Computed values

Crystal & Symmetry & System & Theory & Remark & Result \\
\hline
amorphous In-Ga oxide (In:Ga = 2:1) & - & 11 non-hydroxyl O atoms (those within 4 Å of the defect) at interstitial H (charge +1; as a hydroxyl; nearest metals Ga at 2.4 Å, In at 2.6 Å, Ga at 2.9 Å, In at 2.9 Å and In at 3.1 Å) & DFT (r2SCAN) & not checked against measurements; a learned potential made the glass; without the cell's charged background, about 0.2 eV higher per unit of positive charge & average initial-state O 1s core-level binding energy shift relative to the same atoms in the defect-free structure 0.17 eV \\
α-In2Se3-type monolayer of AlInSeTe2 with Te-Al-Se-In-Te stacking from the bottom & - & the polar form is the one with its fourfold metal below, in the reversed form with its fourfold metal above, on the polar form's lattice & DFT-PBEsol & not checked against measurements & vacuum-aligned VBM (upper-side vacuum) -4.749 eV; vacuum-aligned CBM (top-side vacuum reference) -3.556 eV \\
CH3-terminated Si(111) (one CH3 per surface Si atom) & - & N atom (in N2O; bonded to N and O) of reacted N2O (turned into CH3N2O (with CH3 from the slab, on Si)), coverage 0.87 per nm² & r2SCAN+rVV10 & other products may be lower & N–N bond length 1.22 angstrom; interatomic distance between bonded N and O atoms 1.44 angstrom; height above the topmost non-hydrogen atom of the adsorbate-free surface 0.5 angstrom \\
the gas-phase dissociative ionization e⁻ + AlMe2(CH2SiMe3) → AlMe(CH2SiMe3)⁺ (rearranged) + CH3 + 2 e⁻ & - & - & CCSD(T)//ωB97X-D3(BJ) & not checked against measurements & 0 K thermochemical limit for the reaction 9.27 eV \\
monoclinic HfO2(-111) fluorinated to 18.3 F atoms/nm² & - & C atom (bonded to 3 H and C; C-C 1.53 Å; one of 3 alike) of intact adsorbed Hf(NEtMe)4, coverage 0.76 per nm² & r2SCAN+rVV10 & the surface is metastable, as it has a lower form; a bond of the surface opens & interatomic distance between bonded C and H atoms 1.09 angstrom; height above the topmost non-hydrogen atom of the adsorbate-free surface 4.6 angstrom \\
bare Ge(100) surface with buckled (asymmetric) dimers ordered p(2×2) & - & reaction MoO2Cl2 → MoO2Cl* + Cl* (dissociative adsorption), 1.28 nm² cell & r2SCAN+rVV10 & its electronic state is in doubt & ΔZPE of reaction (separated reactants → product) 0.01 eV \\
zircon-type HfSiO4 & - & B–H defect pair (B_Si–H_i), charge +1, spin 1/2, about C1 symmetry, nucleus: O with 1 Si at 1.63 Å and 2 Hf at 2.09 to 2.33 Å, 2.87 Å from the atom with the most spin & hybrid DFT (HSE06) & - & oxygen-17 hyperfine interaction tensor eigenvalue closest to zero -0.18 MHz; ¹⁷O principal hyperfine coupling constant (middle by magnitude) -0.29 MHz; largest-magnitude principal value of the ¹⁷O hyperfine tensor -10.1 MHz; core-polarisation term of the isotropic ¹⁷O HFCC 2.47 MHz \\
bare m-ZrO2(-111) surface & - & C atom (in C12H29N3Ta; bonded to 3 H and C; C-C 1.53 Å) of reacted Ta(NtBu)(NEt2)3 (split into C12H29N3Ta (on O and Zr) and C4H10N (on Zr)), coverage 0.56 per nm² & HSE06 ΔSCF on r2SCAN+rVV10 geometries & not checked against measurements; other products may be lower & core-level C 1s binding-energy shift (relative to C bonded to 3 H and C in gaseous Ta(NtBu)(NEt2)3, C-C 1.53 Å) -0.11 eV \\
reaction MoHCp(CO)3* + H* → MoCp(CO)3* + H2* on Mo(110) precovered with 11.4 H per nm² & - & 1.75 nm² cell & harmonic transition-state theory on rev-vdW-DF2 & this method missed its lab check on clean surfaces' barriers; it may split as it lands; the barrier may be far too high, as the path may not begin at the reactant's lowest pose; only an estimate, as no saddle converged; may be too fast, as any rise to the separated fragments isn't counted & log10 of the forward rate coefficient in s⁻¹ per surface site at 200 °C, for unit coverages of the reactants 2.2; log10 of the forward rate coefficient in s⁻¹ per surface site at 300 °C, for unit coverages of the reactants 4.0; log10 of the forward rate coefficient in s⁻¹ per surface site at 400 °C, for unit coverages of the reactants 5.2 \\
product complex of the gas-phase ligand exchange Ni(CH2CHCH2)Cp + SiH2I2 → NiCpI + SiH2ICH2CHCH2 & - & singlet & PBE0-D3(BJ)//ωB97X-D3(BJ) & not checked against measurements & enthalpy relative to the separated reactants at 298 K -68.6 kJ mol⁻¹ \\
SiH3SiH2SiH2 on the CH2CHCH2-modified NiSi2(111) slab (silicon termination, initial CH2CHCH2 surface density 5.2 per nm²) & - & 1.15 nm² cell & rev-vdW-DF2 & the surface itself rearranges; the layer has a lower arrangement that the search missed; the search may have missed a lower arrangement of the layer & net charge of the adsorbed species by Bader analysis -0.01 e; adsorption-induced work function shift Δφ 0.16 eV; ω_max of the adsorbate (harmonic) 2208 cm⁻¹ \\
rutile TiO2 & P42/mnm & Mo on Ti's site, net spin 1 μB at charge +1 and 2 μB at charge 0 & DFT (r2SCAN) & depends on the cell's size; the host also self-traps holes; such barriers missed their lab check, and real ones can be far lower & classical activation energy for hole capture at charge 0, from the CC diagram 0.72 eV \\
orthorhombic Ni2Si & Pnma & suspended 1.05 nm diameter [010]-oriented nanowire, 30 atoms per repeat, as Ni20Si10, 300 K, current along the wire & RPBE on rescaled r2SCAN geometries & not checked against measurements; functionals differ widely on its moments; its moments gain little, and may vanish with more k-points & ballistic conductance 6.74 G₀; ballistic conductance per unit area 0.581 ×10¹⁵ S/m²; area-normalized ballistic conductance relative to bulk 0.901; relative conductivity σ/σ_bulk (constant-τ approximation, same τ for both) 0.579 \\
gallium zinc oxide (amorphous, 5 Ga per 1 Zn) & - & O atom (bonded to 3 Ga; 3.38 Å from the defect) at interstitial H (charge -1; as a hydroxyl; nearest metals Ga at 2.5 Å, Zn at 2.5 Å, Ga at 2.6 Å, Ga at 2.7 Å and Ga at 2.9 Å) & HSE06 on r2SCAN geometries & such values missed their lab check; a learned potential made the glass; metals trap two of the electrons & C_Q(¹⁷O) 6.35 MHz \\
bare α-Al2O3 (0001) substrate & - & surface O atom (bonded to 2 Al, and to Si of the adsorbate; 0.1 Å above the adsorbate-free surface's top heavy atom) beside reacted SiMe2Cl2 (split into C2H6ClSi (on O) and Cl (on Al)), coverage 0.73 per nm² & r2SCAN on r2SCAN+rVV10 geometries & other products may be lower & Bader charge on O in the ground state -1.68 e; Bader charge of O with the core hole (hole charge included) -0.98 e \\
C-type Sc2O3 & - & Sc-site Mg (Mg_Sc), on the Sc site with 6 O neighbours at a mean 2.12 Å, net spin 2 μB at charge +1 and 1 μB at charge 0 & DD-r2SCAN & the same atoms are lower as another defect; such values missed their lab check & accepting-mode phonon energy ħΩ for charge state +1, along the +1/0 configuration coordinate 43 meV; reorganisation energy λ for q = 0, starting at the q = +1 equilibrium geometry 1.49 eV; Huang–Rhys S of the final charge state 0 after a vertical transition at the geometry of charge state +1 28; accepting-mode phonon energy ħΩ for charge state 0, along the +1/0 configuration coordinate 49 meV; emission linewidth at 0 K for electron capture by the +1 charge state 0.66 eV \\